First-principles data

| crystal | space group | system | theory | density of states N(E) averaged over approximately E_F ± 0.4 eV [states/eV per atom] |
|---|---|---|---|---|
| delta-MoN | P63mc, hexagonal | neutral He in an interstitial position, 32 atoms per supercell | r2SCAN+rVV10 | 0.322 |